Computed values

Crystal	Space group	Functional	Formation energy [eV/atom]
orthorhombic BaCaSi	Pnma	HSE06	-0.47
triclinic Na$_4$Ni$_5$O$_{10}$	P$\bar{1}$	r²SCAN+U	-1.28